HSE12s run on VPtPdCu [F-43m] finished: density of electronic states g(E) within roughly 0.2 eV on either side of the Fermi level = 0.625 states/eV per atom, mean magnitude of the group velocity on the Fermi surface = 3.011 10⁵ m/s
MACE-MPA-0 (machine-learned potential) run on Zn₃Cd₂S₃Te₂ [R3m, No. 160] finished: mean atomic volume = 26 A^3/atom
OFR2 run on Cu₄Ge₂Se₃S₃ [Pm, No. 6] (remark: doubtful: it includes the strain energy of another functional's geometry) finished: E_rel (reference: Pmm2 ordering, 56% unlike pairs) = 111.2 meV/atom
r2SCAN run on Pd8InSn2 [C2/m] finished: density of electronic states g(E) within roughly 0.4 eV on either side of the Fermi level = 0.415 states/eV per atom, modulus of rigidity (Hill average) = 35.79 GPa, modulus of elasticity (Hill average) = 99.09 GPa, ν_VRH = 0.384, longitudinal wave velocity of the polycrystalline aggregate = 4.146 km s⁻¹, polycrystalline transverse sound velocity = 1.797 km s⁻¹
LAK run on Ruddlesden–Popper V₂Sr₃O₇ [I4/mmm, No. 139] finished: magnetic moment = 0.2 Bohr magnetons per atom
DD-RSH-CAM run on strontium zirconium oxide (SrZrO₃) [R3c, No. 161] finished: calculated band-gap energy = 6.5 eV
PBEsol run on francium potassium scandium chloride (Fr₂KScCl₆) [Fm3̄m, No. 225] finished: modulus of rigidity (Hill average) = 8.84 GPa, modulus of elasticity (Hill average) = 23.05 GPa, single-crystal elastic constant C11 = 44.59 GPa, single-crystal elastic constant C12 = 7.04 GPa, single-crystal elastic constant C44 = 5.05 GPa
PBEsol run on In₃GaN₃As [P3m1, No. 156] finished: mean atomic volume = 17 A^3/atom
BEEF-vdW run on Hf2MnNi2 [Immm] finished: magnetic moment = 0.6 Bohr magnetons per atom
r2SCAN run on rubidium nickel hydride (Rb₃NiH₆) [Fm3̄m, No. 225] finished: density of electronic states g(E) within roughly 0.2 eV on either side of the Fermi level = 0.345 states/eV per atom, modulus of rigidity (Hill average) = 10.28 GPa, modulus of elasticity (Hill average) = 26.61 GPa, single-crystal elastic constant C11 = 33.51 GPa, single-crystal elastic constant C12 = 15.48 GPa, single-crystal elastic constant C44 = 11.23 GPa
PBEsol run on Cr-Ni compound Cr₅Ni [Cmmm, No. 65] (remark: doubtful) finished: magnetic moment = 0.4 Bohr magnetons per atom
GAM run on Sn₂Ge₂SSe₃ [I4/mmm, No. 139], at 1 GPa finished: mean atomic volume = 26 A^3/atom